Calculated properties

Formula & Symmetry & System & Theory & Strain energy E$_s$ [meV/atom] & Average of the two in-plane principal stresses (tension taken as positive) [GPa] \\
\hline
B2 CdAg & - & +2.25% biaxial strain in the (001) plane & PET-OMat-S (machine-learned potential) & 1.209 & 0.501 \\
In$_2$Sc$_3$YN$_6$ & Amm2, No. 38 & -3.6% biaxial strain in the (001) plane, other dimensions held & DFT-r2SCAN & 52.99 & -20.33 \\